Computed values

* surface step MoCl5* + Al* → MoCl4* + AlCl* on the (110) face of molybdenum: rev-vdW-DF2 (remark: this method puts whole depositions too far uphill) reaction energy (each species adsorbed separately) -1.00 eV
* the reaction cyclo[C(CH(CH3)2)CH2CH2C(CH3)CHCH]* → cyclo[C(CH(CH3)2)CHCH2C(CH3)CHCH]* + H* on Ru(10-15): r2SCAN+rVV10//rev-vdW-DF2 (remark: not checked against measurements) reaction energy (each species adsorbed separately) -0.54 eV